Computed values

[r2SCAN] diffusion of the pair of substitutional Mn and a vacancy on Al sites along the Σ5 (310)[001] symmetric tilt grain boundary in L12 Al3Sc (remark: not checked against measurements): point-defect segregation energy from bulk Al3Sc (negative if exothermic) = -2.21 eV
[r2SCAN] diffusion of the interstitial F along the coincidence interface of Al3Sc(111) with Ti-terminated TiN(111), near-coincidence 1:4 cell, rotated through 0°, TiN layer under -3.4% and -3.4% in-plane strain (remark: this method missed its lab check; an idealized interface): point-defect segregation energy from bulk Al3Sc (negative if exothermic) = -0.72 eV